Calculated properties

Task: estimate the DFT-PBEsol result for ordered Sn<sub>0.6</sub>Ge<sub>0.4</sub> [C2, monoclinic].
Answer: DOS within ~0.4 eV of E<sub>F</sub> 0.118 states/eV per atom

Q: What does r2SCAN+D3(BJ)-ATM give for the (010) FrSeO<sub>2</sub>F surface [P2<sub>1</sub>/m, monoclinic] (16.5 Å thick layer)?
A: The surface energy is 0.26 J/m².